Task: estimate the rev-vdW-DF2//r2SCAN+rVV10 result for the etch step (*O)2SiF2 + HF(g) + NH3(g) → (*O)SiF3 + *OH + NH3(g) (HF breaking the Si-O back bond, with NH3 as the proton's relay; once the site has reacted with 1 HF) on amorphous SiO2 with 4.1 OH per nm² (at a site where one Si atom starts bonded to F at 1.57, F at 1.57, O at 1.61, O at 1.61 Å, 1.45 nm² cell) (remark: r2SCAN+rVV10 missed its lab check on barriers; one patch of a glass that a learned potential made; one site of one small amorphous model; the surface is metastable, as it has a lower form).
Answer: E$_a$ from the adsorbed state 0.76 eV, transition-state energy relative to the separated reactants -0.84 eV and reverse activation energy from an intermediate 0.26 eV